Calculated properties

compound, system, theory, remark, "core-level O 1s binding energy (from the vacuum level of the adsorbate-free surface, calibrated to one measured line) [eV]", core-level O 1s binding-energy shift (relative to the substrate's own line) [eV]
clean bixbyite Y₂O₃(111) surface, "surface O atom (bonded to H and 3 Y; 0.2 Å above the adsorbate-free surface's top heavy atom) beside reacted EtOH (split into C2H5O (on Y) and H (on O)), surface concentration Γ = 0.52 nm⁻²", HSE06 ΔSCF on r²SCAN+rVV10 geometries, "its lab check passed, but had no case like this; other products may be lower", 536.46, 2.71